Formula, Symmetry, Case, Method, Work function [eV]
Mg4Pd3Au(10-11) surface, "R-3m, no. 166", "Au-terminated, with Mg beneath", r2SCAN, 4.1